half-Heusler LiZnN, -1% strain applied along the [111] axis by PET-OMat-S+D3(BJ) (machine-learned potential) (remark: without LO-TO splitting) => top optical phonon 498 cm⁻¹
Sn9Si (R3m) by GFN1-xTB (tight binding) (remark: without LO-TO splitting) => top optical phonon 326 cm⁻¹
Ga2Hf2O7 (C2/m) by HSE06 => mean electron mass 0.43 electron masses
Zr2TiSe4Te2 (C2/m) by rev-vdW-DF2 => energy of formation -1.1 eV per atom
L12 TiNi3 (Pm-3m) by MEAM (force field) => bulk modulus 167 GPa
SrSnV2O8 (P-3m1), ε_biax = -3% in the (11-20) plane by r²SCAN => energy relative to the unstrained cell 10.83 meV/atom, mean in-plane stress, positive in tension -3.789 GPa
KSr2O6I (R-3), ε_biax = -1.5% in the (11-20) plane by PBEsol => lowest optical phonon at the zone centre (negative if imaginary) 88.37 cm⁻¹, mean electronic relative permittivity 3.354, long-wavelength refractive index (mean over directions) 1.831
Li2SrSnTe2Se2 (Fmm2) by r²SCAN => volume 29 Å³ per atom
cubic perovskite BaMoO3, +1% strain applied along the [001] axis by WC => volume 13 Å³ per atom
Ag2ScF5 (Immm) by PBEsol => static permittivity 11
AgMnInTe3 (P1) by r²SCAN => lattice constant a 4.540 Å, lattice constant b 6.445 Å, lattice constant c 7.855 Å, density 5.509 g/cm³, mean distance to the nearest neighbour 2.740 Å, shortest distance from Ag to its first shell of neighbours 2.776 Å
Ti3In (I4/mmm), ε = +2% along [001], all other strain components zero by PBEsol (remark: without LO-TO splitting) => top optical phonon 261 cm⁻¹